Computed values

B2GP-PLYP-D3(BJ)//ωB97X-D3(BJ) gives the gas-phase dissociative electron attachment e⁻ + Zn(OH)(hfac) → Zn(OH)⁻ + hfac (hfac: hexafluoroacetylacetonato) (remark: not checked against measurements) a thermodynamic threshold (T = 0 K) of 2.94 eV.
ωB97M-V//ωB97X-D3(BJ) gives the gas-phase ion-pair formation e⁻ + Ge(OH)(OtBu) → Ge(OH)⁺ + OtBu⁻ + e⁻ (remark: not checked against measurements) a thermodynamic threshold (T = 0 K) of 9.01 eV.
r2SCAN-D4//ωB97X-D3(BJ) predicts that the gas-phase reaction e + AlCl₃(C₂H₄) → C₂H₄⁺ + AlCl₃ + 2e (remark: not checked against measurements) has a thermodynamic threshold (T = 0 K) of 10.75 eV.
ωB97M-V//ωB97X-D3(BJ) predicts that the gas-phase dissociative ionization e⁻ + SiMe(NHMe) → Si(NHMe) + CH3⁺ + 2 e⁻ (remark: not checked against measurements) has a thermodynamic threshold (T = 0 K) of 12.92 eV.
ωB97M-V//ωB97X-D3(BJ) gives dissociative ionization of gaseous SnH₃(SH) into SnH₂(SH) + H⁺ + 2 e⁻ by electron impact (remark: not checked against measurements) a thermodynamic threshold (T = 0 K) of 16.55 eV.
PBE0-D3(BJ)//ωB97X-D3(BJ) gives the gas-phase dissociative ionization e⁻ + AlH2(NMe2) → AlH(NMe2)⁺ + H + 2 e⁻ (remark: not checked against measurements) a thermodynamic threshold (T = 0 K) of 10.20 eV.
PBE0-D3(BJ)//ωB97X-D3(BJ) predicts that the gas-phase dissociative ionization e⁻ + InMe2(OPh) → InMe(OPh)⁺ + CH3 + 2 e⁻ (remark: not checked against measurements) has a thermodynamic threshold (T = 0 K) of 9.24 eV.
CCSD(T)//ωB97X-D3(BJ) predicts that the polar dissociation of an isolated SnClBr₂ molecule to SnBr₂⁺ and Cl⁻ by electron impact (remark: not checked against measurements) has a thermodynamic threshold (T = 0 K) of 7.88 eV.